Simulation summary

## trigonal Ga2SeTe (space group P3m1), P3m1-ordered, unlike-pair fraction 33%
PET-OMat-S (machine-learned potential) results
remark: doubtful: it includes the strain energy of another functional's geometry
relative energy vs. the P3m1 ordering with 0% heteroatomic pairs: -1.628 meV per atom

## trigonal In4SSe2Te (space group P3m1), P3m1-ordered, unlike-pair fraction 25%
DFT-LDA results
remark: doubtful: it includes the strain energy of another functional's geometry
relative energy vs. the P3m1 ordering with 0% heteroatomic pairs: -0.640 meV per atom

## trigonal AlGa2In3Sb6 (space group P3m1), P3m1-ordered, unlike-pair fraction 25%
r2SCAN meta-GGA results
remark: doubtful: it includes the strain energy of another functional's geometry
relative energy vs. the P3m1 ordering with 0% heteroatomic pairs: 1.145 meV per atom

## orthorhombic Se4SnTi (space group Pmc21)
r2SCAN meta-GGA results
remark: doubtful: it includes the strain energy of another functional's geometry
relative energy vs. the P3m1 ordering with 0% heteroatomic pairs: 38.57 meV per atom